First-principles data

In3 Ir4 Zn3 (P2/m); r2SCAN; average first-shell bond length around the Zn site: 2.831 Å